Computed values

According to DD-PBE0 on HSE06 geometries, Hf-site Si (SiHf) in HfZrO4 (HZO) (#7) (polar orthorhombic phase, Hf and Zr in alternate (001) planes, charge -1, spin 1/2, about C1 symmetry, nucleus: Si with 3 O at 1.67 to 1.70 Å, part of the defect and with the most spin) has an atomic spin population (Voronoi partitioning) of 0.596 electrons.
At the HSE06 hybrid DFT level, substitutional Cr (CrSi) in diamond cubic silicon (charge 0, spin 1, about Td symmetry, nucleus: Cr with 4 Si at 2.44 to 2.45 Å, part of the defect and with the most spin) (remark: may be spin-contaminated) shows an atomic spin population (Voronoi partitioning) of 3.407 electrons, a s-projected spin magnetization within the atom's PAW sphere of 0.045 electrons, an integrated p spin density inside the atomic PAW sphere of -0.047 electrons and a Nd↑ − Nd↓ in the atom's PAW sphere of 3.275 electrons.
At the PBEsol on HSE06 geometries level, a vacancy of O in rutile SnO2 (P42/mnm) (charge +1, spin 1/2, about C2v symmetry, nucleus: Sn with 5 O at 2.01 to 2.06 Å, with the most spin, mean of 2 alike) shows an atomic spin population (Voronoi partitioning) of 0.127 electrons.
At the r2SCAN on HSE06 geometries level, a F–Al defect pair (F_i–Al_Ga) in InGaZnO4 (IGZO) (#10) (Ga and Zn ordered in rows, charge 0, spin 1/2, about C1 symmetry, nucleus: In with 6 O at 2.14 to 2.25 Å, 4.94 Å from the atom with the most spin) shows an atomic spin population (Voronoi partitioning) of 0.000 electrons.
At the PBEsol on HSE06 geometries level, interstitial O next to interstitial O in α-quartz SiO2 (P3221) (charge -1, spin 1/2, about C1 symmetry, nucleus: Si with 5 O at 1.63 to 1.97 Å, 2.72 Å from the atom with the most spin) shows an atomic spin population (Voronoi partitioning) of 0.000 electrons.
At the PBEsol on HSE06 geometries level, a La-site vacancy (VLa) in A-type lanthanum oxide (charge 0, spin 1/2, about C1 symmetry, nucleus: La with 7 O at 2.27 to 2.93 Å, 4.74 Å from the atom with the most spin) (remark: a lower, rearranged state exists; the state is in doubt) shows an atomic spin population (Voronoi partitioning) of 0.002 electrons.
At the PBEsol on HSE06 geometries level, a N-on-Si antisite (NSi) in β-silicon nitride (charge -2, spin 1/2, about C1 symmetry, nucleus: Si with 4 N at 1.72 to 1.77 Å, 2.8 Å from the atom with the most spin) shows an atomic spin population (Voronoi partitioning) of 0.018 electrons.
According to DD-PBE0 on HSE06 geometries, a H–N defect pair (H_i–N_O) in monoclinic hafnium oxide (charge +1, spin 1/2, on the O site with 3 Hf at a mean 2.08 Å, about C1 symmetry, nucleus: Hf with 6 O at 2.03 to 2.21 Å and 1 N at 2.50 Å, 2.5 Å from the atom with the most spin) (remark: this charge is never the stable one) has an atomic spin population (Voronoi partitioning) of 0.022 electrons.
At the DD-PBE0 on HSE06 geometries level, a single vacancy (VGe) in germanium-I (at the measured lattice, charge -3, spin 1/2, about C1 symmetry, nucleus: Ge with 4 Ge at 2.46 to 2.53 Å, 2.53 Å from the atom with the most spin) (remark: probably depends on the cell's size; sensitive to the k-mesh) shows an atomic spin population (Voronoi partitioning) of 0.053 electrons.
At the HSE06 hybrid DFT level, interstitial Fe in zinc-blende SiGe (F-43m) (an ordered alloy, charge +1, spin 3/2, about C3v symmetry, nucleus: Si with 4 Ge at 2.40 Å, 4.65 Å from the atom with the most spin, mean of 3 alike) shows an atomic spin population (Voronoi partitioning) of 0.006 electrons, a s-projected spin magnetization within the atom's PAW sphere of 0.001 electrons and an integrated p spin density inside the atomic PAW sphere of 0.003 electrons.
At the HSE06 hybrid DFT level, a vacancy–O defect pair (VGa–OAs) in zinc-blende gallium arsenide (#216) (charge -1, spin 1/2, about Cs symmetry, nucleus: As with 4 Ga at 2.45 to 2.47 Å, 4.16 Å from the atom with the most spin, mean of 2 alike, the higher in isotropic coupling's size of 2 such) shows an atomic spin population (Voronoi partitioning) of 0.025 electrons, a s-projected spin magnetization within the atom's PAW sphere of 0.001 electrons and an integrated p spin density inside the atomic PAW sphere of 0.015 electrons.
According to r2SCAN on HSE06 geometries, an O–As defect pair (O_i–As_Si) in 4H-silicon carbide (4H polytype, charge 0, spin 1/2, on the quasi-cubic site of Si, about C1 symmetry, nucleus: C with 4 Si at 1.86 to 1.88 Å, 1.86 Å from the atom with the most spin) (remark: this charge is never the stable one; probably depends on the cell's size) has an atomic spin population (Voronoi partitioning) of 0.026 electrons.
According to PBEsol on HSE06 geometries, O-site N (NO) in bixbyite yttrium oxide (charge +2, spin 1/2, about C1 symmetry, nucleus: Y with 5 O at 2.17 to 2.28 Å and 1 N at 2.55 Å, 2.55 Å from the atom with the most spin, mean of 2 alike) has an atomic spin population (Voronoi partitioning) of 0.019 electrons.
According to r2SCAN on HSE06 geometries, a H–C defect pair (H_i–C_N) in Si2N2O (disilicon dinitride oxide) (#36) (charge -1, spin 1/2, about C1 symmetry, nucleus: Si with 1 O at 1.64 Å, 2 N at 1.73 to 1.74 Å and 1 C at 1.78 Å, 2.44 Å from the atom with the most spin) (remark: this charge is never the stable one) has an atomic spin population (Voronoi partitioning) of 0.024 electrons.